Within DFT (r2SCAN), ZrHfGe2Sb2 in P4mm is found to have a crystallographic density D<sub>x</sub> of 8.700 g/cm³, a mean NN distance of 2.842 Å, an a-axis length of 3.812 Å, a cell length c of 8.648 Å and a mean distance d<sub>avg</sub> of the 9 nearest atoms from the Hf site of 2.930 Å.
B11 AuTi was studied in PET-OMat-S (machine-learned potential) (remark: without LO-TO splitting), where its highest optical phonon frequency at Γ equals 276 cm⁻¹.
Within DFT (PBEsol), Mn<sub>3</sub>Nb<sub>2</sub>Sc in #123 is found to have a polycrystalline transverse sound velocity of 3.007 km/s and an elastic Debye temperature θ<sub>D</sub> of 413.3 K.
Within DFT (PBEsol), Cd<sub>2</sub>Cs<sub>2</sub>Po<sub>2</sub>S in #12 (uniaxial strain ε = +1% along [001]) is found to have a lowest zone-center optical phonon frequency (negative if imaginary) of 30.04 cm⁻¹.
Within DFT-LDA, CdHg<sub>2</sub>SeTe<sub>2</sub> in #119 is found to have an E<sub>form</sub> of -0.22 eV/atom.
BaRu2C2 in I4/mmm was studied in BLYP, where its D(E) averaged from about 0.2 eV below to about 0.2 eV above E<sub>F</sub> equals 0.477 states/eV per atom.
Ir<sub>2</sub>Rh in #71 was studied in DFT (r2SCAN), where its crystallographic density D<sub>x</sub> equals 19.13 g/cm³, its mean NN distance equals 2.697 Å, its a-axis length equals 2.714 Å, its unit-cell parameter b equals 3.837 Å, its cell length c equals 8.126 Å and its mean distance d<sub>avg</sub> of the 12 nearest atoms from the Rh site equals 2.714 Å.
tetragonal perovskite KNbO<sub>3</sub> (uniaxial strain ε = -1.5% along [001]) was studied in DFT (PBEsol), where its theoretical E<sub>g</sub> (direct) equals 2.373 eV.